{"compound": "orthorhombic Ta2NbPN", "space_group": "Cmcm, #63", "method": "r²SCAN", "net spin moment [μB per atom]": 0.0}
{"compound": "rhombohedral K3(CO3)F", "space_group": "R-3c, #167", "method": "r²SCAN", "mass density [g/cm3]": 2.55, "energy relative to competing phases [meV per atom]": 3, "cohesive energy [eV per atom]": 4.61}
{"compound": "Ti4MnAl8", "space_group": "Cmmm", "method": "r²SCAN", "maximum local magnetic moment [Bohr magnetons]": 2.42, "saturation magnetization [T]": 0.11, "magnitude of the spin polarization at the Fermi level [%]": 13, "ferromagnetic stabilization energy relative to the lowest competing magnetic order [meV per magnetic atom]": 4.2}
{"compound": "monoclinic Na2AgI4", "space_group": "C2/m, #12", "method": "r²SCAN", "mean atomic volume [A^3/atom]": 34}